Computed values

[r2SCAN] nickeline (NiAs) (space group P63/mmc), neutral Ni-on-As antisite, 32-atom cell: density of states within about 0.4 eV of the Fermi energy = 0.578 states/eV per atom
[PBE] Ge4 Si1 Sn3 (space group Fmm2): density of states within about 0.4 eV of the Fermi energy = 0.085 states/eV per atom, ΔE_mix vs. Pmma SnGe and Pmma SiGe = 22.51 meV/atom
[PBEsol] Ga2NAs (space group R3m), Si substituting for As, 1 in 7: density of states within about 0.4 eV of the Fermi energy = 0.164 states/eV per atom
[r2SCAN] hcp aluminium (space group P6_3/mmc) (remark: doubtful): density of states within about 0.4 eV of the Fermi energy = 0.465 states/eV per atom
[r2SCAN] Cd4 S1 Se3 (space group Pm-3m), Se_S^{0} center, 32-atom cell: density of states within about 0.4 eV of the Fermi energy = 0.077 states/eV per atom
[r2SCAN] Au1 Na2 Pb2 Pd1 (space group F222): density of states within about 0.4 eV of the Fermi energy = 0.311 states/eV per atom, ΔE_mix vs. Fmmm NaAuPb and Fmmm NaPdPb = -10.03 meV/atom
[PBEsol] MoSi2-type Hf2Cu (space group I4/mmm), Ni_Cu center, under -0.8% of biaxial strain in the (001) plane, 1 in 9: density of states within about 0.4 eV of the Fermi energy = 0.568 states/eV per atom
[PBEsol] RhCo (space group P-6m2): density of states within about 0.4 eV of the Fermi energy = 1.219 states/eV per atom, spin polarisation near the Fermi level = -16.40 %, highest spin magnetic moment among all atomic sites = 1.944 μ_B
[GFN1-xTB (tight binding)] C1 Ge2 Si1 (space group P-4m2): density of states within about 0.4 eV of the Fermi energy = 0.127 states/eV per atom
[PBE] Fe1 Ni1 Pt1 (space group P3m1), under -1% of biaxial strain in the (0001) plane: density of states within about 0.4 eV of the Fermi energy = 0.950 states/eV per atom, spin polarisation near the Fermi level = -52.77 %, highest spin magnetic moment among all atomic sites = 2.807 μ_B
[PBEsol] Fe1 V3 Zr2 (space group R-3m), Sc_Zr center, 12.5% Sc: density of states within about 0.4 eV of the Fermi energy = 1.019 states/eV per atom
[revPBE] Ge2 Si1 Sn1 (space group P3m1): density of states within about 0.4 eV of the Fermi energy = 0.070 states/eV per atom
[PBEsol] Fe2CoNi3B6 (space group Amm2): density of states within about 0.4 eV of the Fermi energy = 0.483 states/eV per atom, spin polarisation near the Fermi level = -10.38 %, highest spin magnetic moment among all atomic sites = 1.008 μ_B
[PBEsol] C2 Mo1 Nb1 (space group Pmm2), V_C^{0} center (next to 4 Mo and 2 Nb), 32-atom cell: density of states within about 0.4 eV of the Fermi energy = 0.533 states/eV per atom
[PBE] C5 Ge1 Si5 Sn1 (space group P3m1), Al_Si center (site 1 of 5), 1 in 20: density of states within about 0.4 eV of the Fermi energy = 0.097 states/eV per atom
[r2SCAN] CsSeO4 (space group I41/amd), neutral Cs vacancy, 24-atom cell: density of states within about 0.4 eV of the Fermi energy = 0.963 states/eV per atom
[PBEsol] Si2CGe (space group P3m1), neutral Si-on-C antisite, under +2% of biaxial strain in the (0001) plane (on the ordered crystal's own axes), 36-atom cell: density of states within about 0.4 eV of the Fermi energy = 0.129 states/eV per atom
[vdW-DF-cx] Hf2 S1 Se2 Te1 (space group P3m1) (remark: doubtful): density of states within about 0.4 eV of the Fermi energy = 0.140 states/eV per atom
[PBE] rutile VO2 (space group P42/mnm), Cr substituting for V, 12.5% Cr: density of states within about 0.4 eV of the Fermi energy = 0.615 states/eV per atom, spin polarisation near the Fermi level = 60.64 %, M_tot per cell = 5.822 μ_B, highest spin magnetic moment among all atomic sites = 0.784 μ_B
[rev-vdW-DF2] As1 Ga1 Mo1 (space group Fmm2), V_Mo^{0} center, under +0.8% of biaxial strain in the (110) plane, 27-atom cell: density of states within about 0.4 eV of the Fermi energy = 0.298 states/eV per atom
[PBE] Co1 Hf1 Ni1 Si2 (space group I-4m2), Ni_Co^{0} center, 25-atom cell: density of states within about 0.4 eV of the Fermi energy = 0.603 states/eV per atom, spin polarisation near the Fermi level = -3.08 %, M_tot per cell = 3.221 μ_B, highest spin magnetic moment among all atomic sites = 0.508 μ_B
[LAK] VSnO4 (space group Cmmm), neutral V vacancy, 24-atom cell (remark: doubtful): density of states within about 0.4 eV of the Fermi energy = 0.023 states/eV per atom
[vdW-DF-C09] Co4 Mn1 Ni3 (space group P-4m2), Fe_Co center (site 3 of 3), 6.25% Fe: density of states within about 0.4 eV of the Fermi energy = 1.200 states/eV per atom, spin polarisation near the Fermi level = -20.02 %, M_tot per cell = 43.81 μ_B, highest spin magnetic moment among all atomic sites = 2.767 μ_B
[PBE] hexagonal Mn5Si3 (space group P6_3/mcm), Co_Mn center (8-fold site), 5% Co: density of states within about 0.4 eV of the Fermi energy = 0.909 states/eV per atom, spin polarisation near the Fermi level = -7.77 %, M_tot per cell = 44.73 μ_B, highest spin magnetic moment among all atomic sites = 2.769 μ_B